{"formula": "La2CoNiO6", "sg": "R-3", "xc": "optB88-vdW", "remark": "doubtful: it includes the strain energy of another functional's geometry", "excess enthalpy over a mechanical mixture of R-3c LaNiO3 and R-3c LaCoO3 [meV per atom]": 11.84}